[GGA-PBEsol] Lu2ZnPtO6 (C2/m, monoclinic), on the lattice of La2ZnPtO6: direction-averaged hole mass mh (harmonic mean) = 1.591 m_0
[r2SCAN meta-GGA] Pb2Te5 (C2/m), on the lattice of Sn2Te5: calculated energy gap = 0.4 eV